Simulation summary

| compound | symmetry | system | method | remark | result |
|---|---|---|---|---|---|
| cubic Sc6Al2O | No. 225 | (111) slab, thickness t = 5.1 Å | HSE | - | density of electronic states g(E) within roughly 0.2 eV on either side of the Fermi level 1.013 states/eV per atom |
| orthorhombic Ni2VP3 | No. 26 | (110) slab, thickness t = 9.0 Å | r²SCAN-L | - | density of electronic states g(E) within roughly 0.2 eV on either side of the Fermi level 0.528 states/eV per atom |
| HgSn3SbAs | P21/m | (100) surface, 8.7 Å film | GGA-PBEsol | - | density of electronic states g(E) within roughly 0.2 eV on either side of the Fermi level 0.351 states/eV per atom |
| rhombohedral LaAgAl4Ge2 | No. 166 | (10-10) slab, thickness t = 6.1 Å | LDA | doubtful | density of electronic states g(E) within roughly 0.2 eV on either side of the Fermi level 0.331 states/eV per atom |
| Au6Ag5In | - | (001) surface slab, ~12 Å slab cut parallel to the {110} planes of the tetragonal parent structure | r²SCAN | doubtful | density of electronic states g(E) within roughly 0.2 eV on either side of the Fermi level 0.344 states/eV per atom |
| hexagonal RhNiP | No. 189 | (10-10) slab, thickness t = 20.4 Å | HSE03 | - | density of electronic states g(E) within roughly 0.2 eV on either side of the Fermi level 0.343 states/eV per atom |
| VMo | Pmmn | (100) surface, 9.2 Å film | HISS | - | density of electronic states g(E) within roughly 0.2 eV on either side of the Fermi level 0.691 states/eV per atom |
| orthorhombic LaYNiCu | No. 38 | (010) slab, thickness t = 11.3 Å | r²SCAN+rVV10 | - | density of electronic states g(E) within roughly 0.2 eV on either side of the Fermi level 0.783 states/eV per atom |
| orthorhombic Sr2Pd2Ga | No. 43 | (100) slab, thickness t = 10.1 Å | GGA-PBEsol | - | density of electronic states g(E) within roughly 0.2 eV on either side of the Fermi level 0.701 states/eV per atom |
| CaPtP | P-6m2 | (11-20) surface, 22.1 Å film | vdW-DF | - | density of electronic states g(E) within roughly 0.2 eV on either side of the Fermi level 0.493 states/eV per atom |
| tetragonal Sc2Zn2Sn | No. 127 | (100) slab, thickness t = 13.6 Å | v2-sregTM | - | density of electronic states g(E) within roughly 0.2 eV on either side of the Fermi level 0.687 states/eV per atom |
| MnNi3Ga2 | P-3m1 | (10-10) surface, 7.0 Å film | r²SCAN | - | density of electronic states g(E) within roughly 0.2 eV on either side of the Fermi level 0.507 states/eV per atom; degree of spin polarisation around E_F -10.41 %; largest atomic spin magnetic moment 3.825 μB |
| cubic TaMn | No. 221 | (110) slab, thickness t = 10.7 Å | optB88-vdW | - | density of electronic states g(E) within roughly 0.2 eV on either side of the Fermi level 0.882 states/eV per atom |
| Fe2PtAu | P4/mmm | (110) surface, 5.7 Å film | GGA-PBEsol | - | density of electronic states g(E) within roughly 0.2 eV on either side of the Fermi level 0.869 states/eV per atom; degree of spin polarisation around E_F -57.86 %; largest atomic spin magnetic moment 3.076 μB |
| tetragonal Pd2AgCu3 | No. 123 | (101) slab, thickness t = 8.5 Å | r²SCAN | - | density of electronic states g(E) within roughly 0.2 eV on either side of the Fermi level 0.308 states/eV per atom |
| FeCo5 | P-62m | (10-10) surface, 3.7 Å film | HSE | doubtful: the cells may be in different spin or electronic states, so their differences needn't come from the stated change | density of electronic states g(E) within roughly 0.2 eV on either side of the Fermi level 0.120 states/eV per atom; degree of spin polarisation around E_F 50.39 %; largest atomic spin magnetic moment 3.142 μB |